Calculations on O at a vacancy of Ni near Ni on Al's site in Ni2Al3 (P-3m1) (replacing one 2d Al atom) with DFT-r2SCAN (remark: not checked against measurements) yield a formation energy relative to that of interstitial O next to a vacancy of Al, vacancy on the 2d Al site of -0.62 eV.